Formula  Space group  Case  Theory  C44 [GPa]  VRH Poisson's ratio  Polycrystalline longitudinal elastic wave velocity vl [km/s]  vt (polycrystal) [km/s]  ΘD (elastic) [K]  measured
NbC  Fm-3m  on the lattice of HfC  DFT (r2SCAN)  157.6  0.196  7.846  4.825  684.2  unstrained NbC (Fm-3m): Poisson's ratio 0.22 (298 K); unstrained NbC (NaCl type, Fm-3m): Debye temperature 740 K (from elastic constants); unstrained NbC (rock salt, Fm-3m): C44 150 GPa (single crystal)
Cs2ZnCdAs2  P-4m2, no. 115  -  PET-OMat-S (machine-learned potential)  4.75  0.231  2.204  1.304  135.1  -
Hg3Cd5S7Se  P3m1, no. 156  -  PET-MAD-S 1.6 (machine-learned potential)  11.05  0.388  3.575  1.531  173.7  -
Ta3GaC2  P63/mmc, no. 194  -  PET-OMAD-S (machine-learned potential)  149.8  0.276  5.163  2.871  405.1  -